Calculated properties

| Formula | Symmetry | Case | Method | Result |
|---|---|---|---|---|
| Nb2TiWS8 | Cm | - | LDA | electronic density of states near the Fermi level (within about 0.4 eV) 0.373 states/eV per atom |
| PdCo$_{3}$B$_{2}$ | Fmm2 | +3% uniaxial strain along [001], other dimensions held | PET-OMat-S (machine-learned potential) | strain energy 9.218 meV per atom; stress along the uniaxial loading direction (positive for tension) 9.973 GPa |
| Y2In3N5 | R-3m | - | PBE | hole effective mass (harmonic mean over directions) 0.729 m_e |
| Fe$_{8}$NbHf$_{3}$ | P3m1 | spins ferromagnetic | r²SCAN | V/N 14.3 Å³ per atom |
| MnGeS2 | C2/m | -1.5% biaxial strain in the (001) plane | PBE | net spin moment 0.00 μB per atom |
| Ga$_{4}$In$_{4}$P$_{5}$As$_{3}$ | Cm | - | PBE+D3(BJ) | calculated lowest direct bandgap 0.533 eV |
| VNb$_{5}$N$_{3}$ | Cm | +1.5% biaxial strain in the (001) plane | RPBE | electronic density of states near the Fermi level (within about 0.2 eV) 0.473 states/eV per atom |
| LiHgVF6 | P-31c | - | r²SCAN | net spin moment 0.22 μB per atom |
| AlAu$_{5}$ | R32 | - | LDA | electronic density of states near the Fermi level (within about 0.2 eV) 0.330 states/eV per atom |
| WNbCN | Pmm2 | -1.5% biaxial strain in the (010) plane | PBEsol | lowest ω$_{opt}$(Γ) (< 0 if imaginary) 208.8 cm^-1 |
| SiGe | Imm2 | +0.5% biaxial strain in the (010) plane | GFN1-xTB (tight binding) | strain energy 0.520 meV per atom; half-trace of the in-plane stress tensor (compression negative) 0.724 GPa |
| Ti$_{3}$ZrO$_{8}$ | P$\bar{4}$m2 | -3% uniaxial strain along [001] | rigid-ion Morse (force field) | strain energy 6.394 meV per atom; stress along the uniaxial loading direction (positive for tension) -5.675 GPa |
| ReMo$_{2}$WS$_{8}$ | P3m1 | - | PBE+D3(BJ) | ΔE$_{f}$ -0.85 eV per atom |
| PbGe$_{3}$ | P$\bar{4}$m2 | - | PBEsol+SOC | V/N 27.4 Å³ per atom |
| Ru$_{8}$Nb$_{4}$TaTi$_{3}$ | P4mm | +0.5% biaxial strain in the (100) plane | PBE | electronic density of states near the Fermi level (within about 0.4 eV) 0.788 states/eV per atom; half-trace of the in-plane stress tensor (compression negative) 1.963 GPa |
| HgZn3Se2Te2 | P3m1 | - | Stillinger-Weber (force field) | Voigt–Reuss–Hill shear modulus 23.00 GPa; E$_{VRH}$ 61.52 GPa; C$_{11}$ 101.5 GPa; C$_{12}$ 51.69 GPa; C$_{13}$ 43.09 GPa; C$_{33}$ 90.86 GPa |